First-principles data

- rhombohedral YSiTe3 in R-3: r²SCAN+rVV10 net magnetic moment μ 0.00 μ_B/atom
- BaIn2 in P63/mmc: DFT-r2SCAN theoretical band gap 0.00 eV
- Rb13S2 in R-3: DFT-r2SCAN ΔHf -0.43 eV per atom
- Al(N3)Cl2 in P-1: r²SCAN+rVV10 lowest optical phonon frequency 101 cm^-1, maximum zone-center phonon frequency with LO-TO splitting 2383 cm^-1, combined spectral width of the hyperbolic regions 412 cm^-1, frequency of the softest polar mode 196 cm^-1
- monoclinic Li3Sc(BO3)2 in P21/c: DFT-r2SCAN ΔHf -2.78 eV per atom
- monoclinic GaSn2Br5 in P21/c: r²SCAN+rVV10 mean atomic volume 30.4 Å^3/atom
- B1 holmium nitride: derived from VASP (r²SCAN) and from harmonic phonons (PBEsol) volumetric heat capacity at 298 K (PBEsol, harmonic approximation) 2.44 MJ/(m³·K)
- orthorhombic PdGeS3 in Pmma: HSE06+D3 theoretical minimum direct band gap 2.09 eV, theoretical density 4.48 g/cm³, E_compound − E_competing phases 9 meV/atom [expt.: PdGeS3 (monoclinic): density = 4.298 g/cm³ (X-ray density)]
- orthorhombic rhodium oxyhydroxide in Pmn21: DD-r²SCANH with spin-orbit coupling theoretical band gap 2.40 eV
- rhombohedral V3Ru3Si2 in R32: r²SCAN+rVV10 mean atomic volume 12.8 Å^3/atom
- LiPtAl2 in Fm-3m, wavelength: 800, thickness: 10: DFT-PBEsol colour coordinate a* 43, CIELAB b* -21, CIELAB chroma 48, flat-surface solar absorptance 34 %, visible light transmittance of a film 10 nm thick 77 %, energy width of the hyperbolic regime 0.00 eV
- monoclinic KTiF5 in C2/m: DFT-r2SCAN ΔHf -3.55 eV per atom
- triclinic NbS2Cl2 in P-1: r²SCAN+D4 net magnetic moment μ 0.00 μ_B/atom
- monoclinic AgAuH2S2 in P2/c: DFT-HSE06 theoretical minimum direct band gap 3.35 eV
- tetragonal TiNb2MoHg in I4mm: r²SCAN+rVV10 theoretical density 10.04 g/cm³, E_compound − E_competing phases 102 meV/atom, atomization energy per atom 5.06 eV per atom, DOS at the Fermi level 1.10 per eV per atom
- cubic BaSrHfSnO6 in F-43m: DFT-r2SCAN conduction-band effective mass 0.38 m₀